When ScAl6GaN8 [P3m1] (+1.2% uniaxial strain along [0001]) is calculated with r²SCAN, the median of the optical transition energies is 8.659 eV, the E(ε) − E(0) is 1.474 meV atom⁻¹ and the uniaxial stress (+ tensile, − compressive) is 3.814 GPa.